1. Al3CuAgLa (P-6m2): PET-MAD-S 1.6 (machine-learned potential) GH 43.37 GPa, VRH-averaged elastic modulus E 111.2 GPa, second-order elastic constant C11 131.7 GPa, second-order elastic constant C12 57.23 GPa, second-order elastic constant C13 57.99 GPa, second-order elastic constant C33 156.7 GPa
2. Cd4Mg2S5Se (Pmm2): BEEF-vdW harmonic average of the effective mass of holes over crystal directions 0.519 m0